Computed values

HSE06 run on SnBiO₂I (I4mm) (remark: doubtful: it includes the strain energy of another functional's geometry) finished: formation energy from the elements = -1.09 eV per atom
r²SCAN run on Sc₆CoO₁₂ (R3̄) finished: a-axis lattice constant = 9.079 Å, c-axis lattice parameter = 8.702 Å, ρ = 4.175 g/cm3, average nearest-neighbour interatomic distance = 1.956 Å